DFT results

Calculations on a Cr atom (in C5CrO5; bonded to 5 C, and to N of the surface) of the adsorbed product of the step Cr(CO)6 → Cr(CO)5* + CO on β-Si<sub>3</sub>N<sub>4</sub> (0001) with surface densities of 6.0 nm⁻² for NH<sub>2</sub> and 6.0 nm⁻² for NH (areal coverage of 0.67 per square nanometer) with HSE06 ΔSCF on r2SCAN+rVV10 geometries (remark: its lab check passed, but had no case like this; its calibration, in a metal, may not carry over; the product may have lower forms; less sure for a transition metal in a compound) yield a Cr 2p3/2 core ionization energy (relative to the vacuum level of the surface with no adsorbate, calibrated using one experimental peak) of 579.06 eV.